Calculated properties

Compound; Symmetry; Case; Theory; Remark; Result
SiH3 adsorbed on α-cristobalite SiO2(101) with 2.4 OSiMe3 and 2.4 OH per nm²; -; coverage 0.61 per nm², reacted: split into SiCH5 (with CH3 from the surface, unbound) and H (on Si), 1 Si-H bond opened; RPBE-D3//r2SCAN+rVV10; "not checked against measurements; one of several forms of this termination; other products may be lower"; reactive adsorption energy from the gas (negative if exothermic) -0.25 eV
elementary step C2H2_ad → 2 CH_ad on Si-terminated Mo3Si(110); -; -; r2SCAN+rVV10//rev-vdW-DF2; the same calculation in rev-vdW-DF2 missed its lab check; "activation barrier from the adsorbed reactant 1.06 eV; energy of the transition state relative to the gas-phase reactant -1.35 eV"
gaseous TeMe(SMe); -; name: (methanethiolato)(methyl)tellurium; ωB97X-D3(BJ); -; "Te-C distance (center to ligand) 2.130 Å; Te-S distance 2.347 Å; C-Te-S angle 97 degrees"
gaseous SiH3(NCO); -; name: (isocyanato)silane; PBE0-D3(BJ)//ωB97X-D3(BJ); "not checked against measurements; the ion is at best metastable"; "adiabatic electron affinity -0.33 eV; anion vertical detachment energy 1.42 eV"
hydroxylated monoclinic ZrO2(-111) surface (4.5 bridging OH/nm²); -; "N atom (in C6H18N3Zr; bonded to 2 C and Zr, and to Zr of the surface; one of 2 alike) of the adsorbed product of the step O-H* + Zr(NMe2)4 → O-Zr(NMe2)3* + HNMe2, coverage 0.75 × 10¹⁴ cm⁻²"; r2SCAN+rVV10; the product may have lower forms; "shortest bond length N-C 1.46 Å; longest bond length N-C 1.47 Å; bond length N-Zr 2.19 Å; bond length N-Zr (to the surface) 2.41 Å; height above the adsorbate-free surface's top heavy atom 0.9 Å"
gas-phase dissociation of the weakly bound complex CH2Cl2⁻ into CHCl2 and H⁻; -; -; ωB97M-V//ωB97X-D3(BJ); not checked against measurements; dissociation energy at 0 K 3.88 eV
the gas-phase dissociative electron attachment e⁻ + RhS2 → RhS + S⁻; -; -; r2SCAN-D4//ωB97X-D3(BJ); "not checked against measurements; a ground state's spin is unsure; a species has a lower, rearranged form"; thermochemical threshold energy at 0 K 1.64 eV
NiSi; Pnma; free-standing 0.56 nm thick (001) film, 8 atomic layers thick, terminated on each side by Si 0.59 Å above the next Ni plane before relaxation, current in the [010] direction at 300 K; r²SCAN; "not checked against measurements; a slightly lower magnetic state may exist"; "ballistic conductance per width (Fermi level shifted by -0.2 eV) 4.75 G₀/nm; ballistic conductance per width (Fermi level shifted by -0.1 eV) 6.29 G₀/nm; ballistic conductance per width (Fermi level shifted by +0.1 eV) 6.46 G₀/nm; ballistic conductance per width (Fermi level shifted by +0.2 eV) 6.00 G₀/nm"
InGaZnO4; P2/m; Si on Ga's site next to Si on Ga's site, Ga and Zn ordered in rows, charge +2, atom: Si with 4 O at 1.63 to 1.66 Å, part of the defect; r2SCAN ΔSCF; "such values missed their lab check; the frozen core may make Si's shifts 10 to 20% too large"; "core-level Si 2p binding-energy shift (relative to Si on Ga's site at charge +1) 0.18 eV; initial-state part of the Si 2p shift (relative to Si on Ga's site at charge +1) 0.15 eV; final-state (screening) part of the Si 2p shift (relative to Si on Ga's site at charge +1) 0.03 eV"
NMe3 adsorbed on bare CoSi2(111), ending in a Si-Co-Si trilayer; -; molecularly adsorbed at 0.91 per nm²; r2SCAN+rVV10; -; "deformation energy of the surface 0.07 eV; deformation energy of the adsorbate 0.10 eV; interaction energy of the deformed adsorbate and surface -1.62 eV; nonlocal dispersion term of the adsorption energy -0.41 eV"
clean C54-TiSi2(001); -; "C atom (bonded to 3 H and Si; one of 3 alike) of intact adsorbed SiMe3Cl, coverage 0.64 × 10¹⁴ cm⁻²"; r2SCAN ΔSCF on r2SCAN+rVV10 geometries; "its lab check passed, but had no case like this; the thin slab distorts; the surface is metastable, as it has a lower form; at best metastable, as a reacted form is lower; a charge-transfer final state, so the main line may lie higher"; core-level C 1s binding energy (from the Fermi level, calibrated to one measured line) 286.02 eV
gaseous Ge(NMe2)2; -; name: bis(dimethylamido)germanium; ωB97X-D3(BJ); -; zero-point energy 4.508 eV